First-principles data

formula	system	functional	remark	net s spin on the atom (in its PAW sphere) [electrons]	net p spin on the atom (in its PAW sphere) [electrons]	net d spin on the atom (in its PAW sphere) [electrons]
low-density a-InGaZnO4 (ρ = 5.53 g/cm³)	Zn atom (neighbours O at 1.94, 1.99, 2.02 and 2.05 Å; nearest metal Ga at 3.07 Å; 3.26 Å from the defect) at an O vacancy (charge +1; the missing O was bonded to 2 In and 1 Ga; nearest metals In at 2.0 Å, Ga at 2.0 Å, In at 2.7 Å, Ga at 2.9 Å and Zn at 3.3 Å)	HSE06 on r2SCAN geometries	a learned potential made the glass; this form is never the stable one in HSE06	-0.001	-0.001	0.001